Simulation summary

HISS predicts that a near-interface hydrogen interstitial in a-Al2O3/ML-MoS2 (distance to interface 1 = 1.0 Å, in a-Al2O3, CN(O) = 1 at q = +1, CN(S) = 1 at q = -1) (remark: one site in one model; shallow levels aren't counted) has an energetically favored charge state across the whole bandgap of monolayer (ML) MoS2 of 1 e.
r²SCAN predicts that an O atom (bonded to 1 In and 3 Zn; 2.80 Å from the defect) at an O vacancy holding one H (charge +1; as H on metal; the missing O was bonded to 2 In and 1 Zn; nearest metals Zn at 2.0 Å, In at 2.1 Å, In at 2.5 Å, Zn at 2.8 Å and Zn at 3.2 Å) in amorphous indium zinc oxide with an atomic In:Zn ratio of 1:5 (remark: such values missed their lab check; a learned potential made the glass) has a ¹⁷O NMR quadrupolar coupling parameter C_Q of 4.18 MHz and an EFG asymmetry parameter η of 0.36.
PW6B95-D3(BJ)//ωB97X-D3(BJ) gives the gas-phase exchange Pt(CH3)2(cod) + AlH(CH3)2 = PtH(CH3)(cod) + Al(CH3)3 (cod: 1,5-cyclooctadiene) (remark: not checked against measurements) a ΔH_rxn at 298 K of -38.8 kJ/mol.
rev-vdW-DF2 gives the reaction Ni(CH2CHCH2)(Cp)* → Ni(CH2CHCH2)* + (Cp)* on Ni-terminated δ-Ni2Si(100) (axes b < a < c) precovered with 2.9 N(CH3)2 per nm² (periodic surface cell of 1.05 square nanometres) (remark: this method missed its lab check on clean surfaces' barriers; the layer rearranges into a higher form than its reference, and a lower one may exist; an adsorbate's ring lies on the surface, and has nearly left its metal; the barrier may be too high, as the path starts above the reactants' lowest state) an activation energy (Ea) relative to the adsorbed reactant state of 1.01 eV.
r2SCAN+rVV10 gives the band of the symmetric C-H stretch of CH3 bonded to C (one mode per cell) at the reacting site after the step O-H* + SiMe3(OEt) → O-SiMe2(OEt)* + CH4 on hydroxylated α-cristobalite SiO2(101) (single silanols, 4.9 OH/nm²) (slab model with a cell area of 1.6 nm²) (remark: not checked against measurements; the product may have lower forms) a surface-normal component of the infrared intensity per cell of 0.5 km/mol.
r²SCAN gives an H-decorated N dangling bond with two Si neighbours near the interface of Si3N4 on the polar surfaces of Al0.25Ga0.75N (5.4 Å into amorphous Si3N4 from interface 1 (metal-polar Al0.25Ga0.75N(0001)/Si3N4)) (remark: one site in one model; a lower structure may be missing; not checked against measurements) a H binding energy relative to the gas-phase atom (positive when bound, EF midway between the VBM and CBM of Al0.25Ga0.75N) of 4.64 eV and an energy gain on capture of a neutral H atom from vacuum (Fermi level at the Al0.25Ga0.75N conduction-band minimum, positive if exothermic) of 3.24 eV.
r²SCAN predicts that the C–vacancy complex (C_N–Vac_N) in aluminum nitride (AlN) (charge +1, Cs symmetry, local vibrational mode: the only one, mainly a stretch of Al-C) (remark: may lie within the host's longitudinal optical band) has a KE(defect C)/KE(mode) of 0.70, a mode kinetic energy fraction on Al at 1.85 Å from the defect's C of 0.13, a proportion of the vibrational mode's kinetic energy carried by an Al neighbour 1.90 Å away from the C of the defect (greater share of 2 such neighbours) of 0.03, a fractional contribution to the mode's kinetic energy from the smaller contributor of 2 aluminum atoms 1.90 Å from the defect's carbon of 0.02 and an angle of the mode eigenvector to the crystallographic c axis at the defect's carbon atom of 80 deg.
CCSD(T) with measured sublimation enthalpies gives the reaction Ni(acac)2(g) + 21/5 chd(g) → Ni(s) + 21/5 C6H6(g) + 3 C2H4(g) + 4 CO(g) + 26/5 H2(g) (acac: acetylacetonate, chd: 1,3-cyclohexadiene) a ΔrH(298 K) of 3.75 eV.
r²SCAN predicts that Re at the (11-21)[1-100] symmetric tilt grain boundary of hcp Ru (most stable solute configuration, Γ = 1/0.84 atoms/nm²) has a minimum Re-Ru distance from the solute of 2.57 Å, a q_Bader of the Re solute of 0.34 e and a Voronoi atomic volume of segregated Re of 13.6 Å³.
HSE06-D3(BJ) on r2SCAN+rVV10 geometries predicts that a bilayer of GaSe-type GaInSe2 (Se-In-Ga-Se from the bottom) on ZrSe2 in AbC AccA stacking (stacking sequence read from the bottom up, capital letters denote anions, lattice-matched by strain) (remark: not checked against measurements) has a potential step (top vacuum minus bottom vacuum) of 309.4 mV.
LDA predicts that lutetium-doped ZrO2 in the polar Pca2_1 phase, Lu on 6.25% of cation sites with compensating V_O on 1.56% of O sites ((111) film with εxx = εyy = +2% in the film plane, one Zr30Lu2O63 SQS supercell, homogeneous reversal via space group Pbcm, O atoms traversing the cation planes) (remark: the same calculation in r2SCAN+rVV10 missed its lab check; real films switch at far lower fields) has an intrinsic coercive field from max. dE/dP along the path, forward switching of 18.2 MV/cm and a homogeneous-switching coercive field from the path's steepest slope, backward of 17.1 MV/cm.
r2SCAN on r2SCAN+rVV10 geometries gives the reaction Se-Se + H2O → Se-OH + H-Se of one molecule with one Se-Se bond in amorphous As2Se3 (at one 2.36 Å bond picked for a low product, with the attacked Se bonded to 1 Se and 1 As, and the leaving Se to 1 Se and 1 As at an angle of 108° to the bond) (remark: barely checked against measurements; a learned potential made the glass; other bonds change too; probably about 0.2 eV too low, to judge by coupled cluster on molecules; the highest of 2 saddles; a higher saddle may lie on the way) a relative TS energy ΔETS (w.r.t. the gas-phase reactant and guest-free glass) of 2.04 eV and an Ea (from the molecule's lowest state next to the bond) of 2.36 eV.
HSE predicts that the N–Si complex (N_P–Si_Ga) in gallium(III) phosphide (GaP) (charge 0, spin 1/2, about Cs symmetry, nucleus: Si with 1 N at 1.83 Å and 3 P at 2.32 to 2.33 Å, part of the defect and with the most spin) (remark: probably depends on the cell's size; the isotropic part lacks core polarization) has a smallest-magnitude principal value of the ²⁹Si hyperfine tensor of -261 MHz, a ²⁹Si A-tensor principal component of second-largest magnitude of -261 MHz and a largest-magnitude principal value of the ²⁹Si hyperfine tensor of -271 MHz.
r2SCAN on HSE06 geometries gives the Li–Si complex (Li_Ga–Si_Ga) in beta-gallium(III) oxide (space group #12) (charge 0, spin 1/2, on the Ga site with 4 O at a mean 1.84 Å and the Ga site with 4 O at a mean 1.84 Å, about C1 symmetry, nucleus: Li with 4 O at 1.86 to 1.99 Å, part of the defect, 1.99 Å from the atom with the most spin) a ⁷Li isotropic hyperfine coupling constant of -2.98 MHz, an axial component b of the ⁷Li hyperfine tensor (A∥ = A_iso + 2b) of 2.29 MHz, an e²qQ/h for ⁷Li of 0.19 MHz and a site spin magnetisation (Voronoi-cell integration) of -0.005 electrons.
RPBE//rev-vdW-DF2 predicts that MoH2Cp2* → MoH2(Cp)* + (Cp)* on Mo(110) at a H precoverage of 4.6 nm⁻² (periodic surface cell of 1.75 square nanometres) (remark: an adsorbate's ring lies on the surface, and has nearly left its metal) has an activation energy (Ea) relative to the adsorbed reactant state of 0.10 eV.
ωB97X-D3(BJ) gives the addition RuOF4(g) + NH3(g) → Ru(NH2)(OH)F4(g) (remark: spin-contaminated) an interatomic distance of the former H–N bond in the product of 4.36 Å and a Mayer bond order of the product's new ruthenium–nitrogen bond of 0.56.
ωB97M-V with measured sublimation enthalpies and rev-vdW-DF2's formation energy of the solid predicts that the reaction Ti(N(CH3)2)3Cp(g) + SiH3N(CH3)2(g) → TiSi(s) + HN(CH3)2(g) + 3 CH3NCH2(g) + 5/2 C2H4(g) (remark: this method missed its lab check) has a ΔrH(298 K) of 3.38 eV.
r²SCAN predicts that C on Si's site next to a vacancy of N in beta-Si3N4 (space group P63/m) (on the N site with 3 Si neighbours at a mean 1.74 Å, net spin 1 μB at charge -2 and 0 μB at charge -3, in a metastable form at charge -3) (remark: the same atoms are lower as another defect; such barriers missed their lab check, and real ones can be far lower) has a classical electron capture barrier at charge -2 from the configuration coordinate diagram of 0.18 eV and a Marcus electron-capture barrier, q = -2 of 0.18 eV.
optB86b-vdW gives a H-WTe2 monolayer on a polar monolayer of CuInP2S6 (√3×√3 on 1×1 cells, rotated by 30°, the polar layer strained to fit, the polar layer's dipole towards H-WTe2, which lies on its side with the Cu) (remark: not checked against measurements) a calculated energy band gap of 0.78 eV.
r²SCAN predicts that a Ga atom (bonded to 4 O; 3.98 Å from the defect) at interstitial H (charge -1; as a hydroxyl; nearest metals Ga at 2.3 Å, Ga at 2.5 Å, Ga at 2.6 Å, Zn at 2.7 Å and Ga at 2.9 Å) in amorphous gallium zinc oxide with an atomic Ga:Zn ratio of 5:1 (remark: not checked against measurements; a learned potential made the glass; metals trap two of the electrons; without the cell's charged background, about 0.2 eV higher per unit of positive charge; with the core hole its sign may differ) has an initial-state gallium 1s core-electron binding energy minus its mean value in the film without defects of -0.18 eV and an initial-state contribution to the Ga 1s binding energy shift, referenced to the same atom with no defect present of -0.20 eV.
LAK on r2SCAN+rVV10 geometries predicts that 2H-MoSe2 (space group P63/mmc) with P replacing 1% of the Se atoms (3.2×10²⁰ cm⁻³) (periodically doped bulk layered solid, neutral dopants, cell held at the pristine r2SCAN+rVV10 size and shape, no spin-orbit interaction) (remark: not checked against measurements) has an energy of the conduction-band valley at fractional position 0.25 along the K→H line relative to the conduction-band minimum, undoped host of 0.172 eV, a change on doping of the conduction-band valley energy at 0.25 from K to H relative to EC of -0.009 eV, a depth of the valence valley at K below the valence band edge in the undoped host of 0.315 eV and a variation with doping of the valence-band valley depth at K below the VB maximum of 0.030 eV.
r²SCAN predicts that an O atom (neighbours Ga at 1.86 Å (which has 4 O), In at 2.05 Å (4 O), In at 2.37 Å (6 O); 2.42 Å from the defect) at an O vacancy (charge 0; the missing O was bonded to 2 In and 1 Ga; nearest metals In at 1.6 Å, Ga at 1.6 Å, In at 2.3 Å, In at 3.2 Å and Ga at 3.5 Å) in amorphous indium gallium oxide with an atomic In:Ga ratio of 3:1 (remark: not checked against measurements; a learned potential made the glass; with the core hole its sign may differ) has an initial-state oxygen 1s core-electron binding energy minus its mean value in the film without defects of 0.33 eV and an initial-state contribution to the O 1s binding energy shift, referenced to the same atom with no defect present of 0.37 eV.
r²SCAN gives a Zn atom (bonded to 4 O; 2.59 Å from the defect) at interstitial H (charge -1; as a hydroxyl; nearest metals Zn at 2.5 Å, Zn at 2.6 Å, Zn at 2.6 Å, In at 2.7 Å and In at 2.8 Å) in amorphous indium zinc oxide with an atomic In:Zn ratio of 2:1 (remark: not checked against measurements; a learned potential made the glass; it may ionize in a larger cell; metals trap two of the electrons, and in HSE06 such forms are almost never as stable as charge +1; without the cell's charged background, about 0.2 eV higher per unit of positive charge; with the core hole its sign may differ) an initial-state zinc 1s core-electron binding energy minus its mean value in the film without defects of 0.44 eV and an initial-state contribution to the Zn 1s binding energy shift, referenced to the same atom with no defect present of -0.17 eV.
RPBE//rev-vdW-DF2 gives the reaction TiCl4(g) + 2 (CH3)3CNH2(g) → TiN(s) + CH3C(CH2)CH3(g) + CH3C(CH3)NH(g) + CH3(g) + 4 HCl(g) (remark: this method missed its lab check, putting depositions too far uphill) an electronic energy change of the reaction, ΔE of 5.31 eV, a Gibbs free energy of reaction at 200 °C and 1 bar partial pressure of each gas of 1.85 eV, a Gibbs free energy of reaction at 300 °C and 1 bar partial pressure of each gas of 1.27 eV and a Gibbs free energy of reaction at 400 °C and 1 bar partial pressure of each gas of 0.68 eV.